First-principles data

- CuPt-ordered InGaAs2 (R3m), +2.4% biaxial strain in the (0001) plane: PBEsol E(ε) − E(0) 10.90 meV per atom, average in-plane normal stress (+ tensile, − compressive) 2.844 GPa
- WN₂ (P-6m2, hexagonal), +2% uniaxial strain along [1-100], other dimensions held: optB88-vdW E(ε) − E(0) 6.722 meV per atom, applied uniaxial stress (σ > 0 for tension) 10.92 GPa
- NiCoMo₂P₂ (P-62m, hexagonal), +1.5% shear strain between [0001] and [1-100]: SevenNet-0 (machine-learned potential) E(ε) − E(0) -1.143 meV per atom, shear stress 0.558 GPa
- GaIn₃Se₄ (I422, tetragonal), -1.2% biaxial strain in the (110) plane: PBE E(ε) − E(0) 1.452 meV per atom, average in-plane normal stress (+ tensile, − compressive) -0.700 GPa
- Ba₂SrF₆ (P-3m1, trigonal), +2.25% shear strain between [0001] and [11-20]: rev-vdW-DF2 (remark: doubtful: it includes the strain energy of another functional's geometry) E(ε) − E(0) 0.829 meV per atom
- TiSrO₃ (P6₃/mmc, hexagonal), +2.4% biaxial strain in the (0001) plane: PET-OMAD-S (machine-learned potential) E(ε) − E(0) 12.62 meV per atom, average in-plane normal stress (+ tensile, − compressive) 6.717 GPa
- TaNbC (P3m1), +1.5% biaxial strain in the (10-10) plane: RPBE E(ε) − E(0) 8.804 meV per atom, average in-plane normal stress (+ tensile, − compressive) 6.368 GPa
- TiSi₄C₅ (R3m, rhombohedral), -2.4% biaxial strain in the (11-20) plane: MACE-MPA-0 (machine-learned potential) E(ε) − E(0) 16.38 meV per atom, average in-plane normal stress (+ tensile, − compressive) -9.980 GPa
- half-Heusler MgLiP (F-43m, cubic), +0.5% uniaxial strain along [110]: LDA E(ε) − E(0) 0.134 meV per atom, applied uniaxial stress (σ > 0 for tension) 0.541 GPa
- Nb₈C₃N₅ (Pmmm, orthorhombic), +1.5% biaxial strain in the (001) plane, other dimensions held: PET-MAD-S 1.6 (machine-learned potential) E(ε) − E(0) 8.649 meV per atom, average in-plane normal stress (+ tensile, − compressive) 7.952 GPa
- Al₂NP (R3m, rhombohedral), +1.12% shear strain between [0001] and [1-100]: PBE+D3(BJ) E(ε) − E(0) 0.295 meV per atom, shear stress 0.563 GPa
- zincblende AlN, -1% biaxial strain in the (111) plane: r²SCAN E(ε) − E(0) 3.487 meV per atom, average in-plane normal stress (+ tensile, − compressive) -5.459 GPa
- Y2BiO2 (I4/mmm), +1.5% biaxial strain in the (001) plane: PBEsol E(ε) − E(0) 5.090 meV per atom, average in-plane normal stress (+ tensile, − compressive) 2.697 GPa
- TiSnS4 (P-3m1), -1.6% biaxial strain in the (0001) plane: LDA E(ε) − E(0) 5.873 meV per atom, average in-plane normal stress (+ tensile, − compressive) -3.029 GPa
- t-Te, -0.75% biaxial strain in the (0001) plane: PET-OMat-S+D3(BJ) (machine-learned potential) E(ε) − E(0) 0.078 meV per atom, average in-plane normal stress (+ tensile, − compressive) -0.054 GPa
- In3Na5O4 (Pmm2), +1% uniaxial strain along [010], other dimensions held: PBE E(ε) − E(0) 0.183 meV per atom, applied uniaxial stress (σ > 0 for tension) 0.510 GPa